Computed values

- Pt₂W [Cmcm, #63]: SevenNet-0 (machine-learned potential) volume 15.6 Å3/atom